Computed values

* Ba2ScHfO6 (No. 225): DFT (PBEsol) heat of formation -3.17 eV per atom
* Al4P2AsSb (No. 115): PET-OMat-S (machine-learned potential) heat of formation -0.43 eV per atom
* Heusler HfPd2In: HSE06 hybrid DFT volume per atom 17.6 Å^3/atom
* Na3ScO3 (No. 221): r2SCAN meta-GGA effective mass of electrons 0.45 mₑ
* CaGa3Al (I4mm), on the lattice of BaGa3Al: DFT (PBEsol) average DOS within approximately ±0.2 eV of the Fermi level 0.304 states/eV per atom, unscreened plasma energy averaged over polarisation directions 5.263 eV, Drude ħω_p (ab-plane component) 5.787 eV, bare c-axis plasma frequency ωp,c 4.015 eV, ⟨ρλ⟩ (orientational average) 16.05 10⁻¹⁶ Ω m², ρλ figure of merit for basal-plane transport 13.74 10⁻¹⁶ Ω m²
* InGa3NAs3 (No. 6), +3% biaxial (010) strain at constant perpendicular cell length: AM05 average DOS within approximately ±0.2 eV of the Fermi level 0.070 states/eV per atom
* Ti4NiAu (No. 123): DFT (PBEsol) second-order elastic constant C33 181.7 GPa, second-order elastic constant C44 86.80 GPa, Poisson's ratio from the Hill-averaged bulk and shear moduli 0.326, vL (polycrystal) 5.357 km/s, transverse sound velocity vt of the polycrystalline aggregate 2.721 km/s, θD^el 365.4 K
* Mg2ZnN2 (No. 139), uniaxially strained by -2% along [100]: vdW-DF-C09 strain energy Es 3.836 meV per atom, uniaxial stress (tension positive) -5.138 GPa